Formula & Space group & System & Functional & Remark & Result \\
\hline
monoclinic VMoSb$_4$ & Cm & Bi dopant on a Sb site (next to 2 Mo, 3 Sb and 1 V), site fraction 1/24 & LDA & doubtful: it includes the strain energy of another functional's geometry & substitutional energy 0.7 eV \\
YAlO3 & Pnma & Mo substituting for Al, 1 in 8 & PBEsol & doubtful: differences from other cells or methods may come from unequal k-meshes, smearings or other settings & largest local magnetic moment (spin contribution) 1.653 μ_B \\
tetragonal CaMg$_6$VO$_8$ & P4/mmm & neutral vacancy on the O sublattice (next to 1 Ca and 5 Mg), 32-atom supercell & PBE0-1/3 & doubtful & calculated maximum gap around the Fermi energy 4.025 eV \\
cubic Cu$_5$Sn & F$\bar{4}$3m & Cd dopant on a Sn site, site fraction 1/4 & LDA & doubtful: it includes the strain energy of another functional's geometry & substitutional energy 0.2 eV \\
triclinic CuBiMo$_2$O$_8$ & P1 & neutral Bi interstitial, 36-atom supercell & HSE06 & doubtful: the cell isn't fully relaxed & calculated maximum gap around the Fermi energy 1.654 eV; calculated energy gap between occupied and unoccupied states 1.654 eV; total spin magnetic moment of the cell 3 μ_B; largest local magnetic moment (spin contribution) 0.530 μ_B \\
orthorhombic Ti$_3$InO & Cmcm & - & MACE-MPA-0 (machine-learned potential) & - & ΔE$_f$ -1.2 eV atom⁻¹ \\
cubic K$_3$ReH$_6$ & Fm$\bar{3}$m & Rb dopant on a K site (6-fold site), site fraction 1/12 & MS-PBEl & doubtful: the cells may differ in a second way, such as a distortion that only some of them made, so their differences needn't come from the stated change & substitutional energy 0.2 eV \\
C14 Nb$_2$Ni$_3$Si & - & - & PBEsol & - & average DOS within approximately ±0.4 eV of the Fermi level 1.256 states/eV per atom \\
Co2Pt3Ni & P4/mmm & - & SevenNet-l3i5 (machine-learned potential) & - & elastic modulus C$_{44}$ 114.4 GPa; Voigt-Reuss-Hill Poisson ratio ν$_{VRH}$ 0.323 \\
rhombohedral BeCdZn$_2$S$_4$ & R3m & P dopant on a S site (next to 1 Be and 3 Zn), site fraction 1/16 & r²SCAN+rVV10 & doubtful: the moment doesn't fit the electron count, so bands are partly filled on this k-mesh & total spin magnetic moment of the cell 0.665 μ_B; largest local magnetic moment (spin contribution) 0.158 μ_B \\
rhombohedral GeSb$_2$Se$_2$Te$_2$ & R$\bar{3}$m & - & MACE-MPA-0 (machine-learned potential) & - & elastic modulus C$_{44}$ 10.37 GPa; Voigt-Reuss-Hill Poisson ratio ν$_{VRH}$ 0.382; polycrystalline longitudinal elastic wave velocity v$_l$ 3.083 km s⁻¹; transverse acoustic velocity v$_T$ in polycrystalline form 1.349 km s⁻¹; Debye temperature derived from elastic moduli 149.8 K \\
rock-salt NpSe (001) & - & 11.4 Å slab & PBEsol & - & surface energy γ 0.8 J m-2 \\